Compound & Case & Method & Remark & ¹⁷O A_iso [MHz] & ¹⁷O anisotropic HFCC A_aniso (A∥ = A_iso + 2A_aniso) [MHz] \\
\hline
alpha-quartz O₂Si & C_O-Ga_Si complex, charge -1, spin 1, about C1 symmetry, nucleus: O with 2 Si at 1.61 to 1.62 Å, 3.1 Å from the atom with the most spin & r2SCAN on HSE06 geometries & in a test radical the isotropic part was over 25% off the all-electron value & -3.29 & -1.57 \\